First-principles data

Crystal  Space group  System  Theory  Result
trigonal Hg3SeTe2  #156  -  PET-OMAD-S (machine-learned potential)  mean atomic volume 32.7 Å³ per atom
orthorhombic CdInAlO4  #74  (001) biaxial strain, ε = +4.5%  PBE  first-shell O bond distance (max.) 2.277 Å; ε_⊥ (normal to the (001) plane) -5.301 %